DFT results

According to r²SCAN, the (010) surface of ZnSe (zinc(II) selenide) (Pmmn) (6.1 Å thick film) has an electron affinity χ of 3.60 eV. Experiment gives ZnSe (cubic, F-43m) an electron affinity of 4.09 eV. According to r²SCAN, Ag2Cr2SnS6 (C2/m) has a minimum distance between any two atoms of 2.349 angstrom. At the r²SCAN level, Pd5Te (Cmmm) shows a density of states within about 0.4 eV of the Fermi energy of 0.751 states/eV per atom. According to r²SCAN, a neutral germanium vacancy defect (site 4 of 14) in ordered Sn0.0625Ge0.875Si0.0625 (R3m) (48 atoms/cell) (remark: doubtful: a label or description may not fit the structure that was computed) has an average outward displacement of the defect's nearest neighbors of -0.585 angstrom and a greatest distance moved by any host atom of 2.068 angstrom. At the LDA level, Au4InSb (P2/c) shows a density of states within about 0.4 eV of the Fermi energy of 0.359 states/eV per atom. At the r²SCAN level, the (010) surface of NaC (Immm) (8.1 Å film) shows a specific surface energy of 0.58 J/m². At the HSE03 level, tin at the nickel position in B2 nickel monoaluminide (Pm-3m) (1/16 substitution) shows a density of states within about 0.4 eV of the Fermi energy of 0.277 states/eV per atom. At the HSE12s level, beryllium at the iron position in L12 Fe3Ga (16.7% Be doping) shows a density of states within about 0.4 eV of the Fermi energy of 0.293 states/eV per atom, a degree of spin polarisation around EF of -27.52 %, a total spin moment per cell of 14.24 Bohr magnetons and a maximum spin magnetic moment on a single atom of 3.107 Bohr magnetons.